Calculated properties

actinium manganese germanide (AcMnGe) (P4/nmm)
functional: PBEsol
μ_0M (PBEsol): 0.00 T

CaMgMnBi2 intermetallic (P-3m1)
functional: PBEsol
μ_0M (PBEsol): 0.00 T

ThMnSi (Pnma)
functional: PBEsol
μ_0M (PBEsol): 0.00 T

Mn2Ir4ZnGa intermetallic (R-3m)
functional: PBEsol
μ_0M (PBEsol): 0.00 T